Simulation summary

SnSc₂ZnN₄ in I4̄, No. 82, in the unit cell of ZnAl₂SnN₄ by HSE06 -> calculated band gap 3.81 eV
HgAu₂SiS₃Te in Cm, No. 8, +0.75% (001) biaxial strain by rev-vdW-DF2 -> calculated band gap 0.16 eV
GaMnF₆ in R3̄, No. 148 by WC (remark: doubtful: it includes the strain energy of another functional's geometry) -> formation energy -2.52 eV per atom
GeSi₅N₈ in F4̄3m, No. 216, under uniaxial strain of +0.8% in the [111] direction by GAM -> volume 8.6 Å³ per atom